First-principles data

formula  symmetry  case  functional  remark  defect formation energy [eV]
YMnSi  Pnma  neutral Mn vacancy, 24-atom cell, from the pure elements  r²SCAN+rVV10  doubtful: it includes the strain energy of another functional's geometry  1.4
PbCdSeTe  #1  neutral antisite Pb on the Se sublattice (Pb_Se) (next to 1 Cd and 2 Pb), 36-atom cell, from the pure elements  r²SCAN-L  doubtful: it includes the strain energy of another functional's geometry  1.8